interstitial O at the asymmetric 53° grain boundary (12 -10 -2 3)/(-4 -6 10 13) in hcp Ru (MLIP stability rank 1/161 (rank 1 most stable), solute coverage 0.77 atoms/nm²) was studied in PBEsol (remark: not checked against measurements), where its segregation energy from its most stable site in bulk Ru (negative if bound) equals -2.66 eV.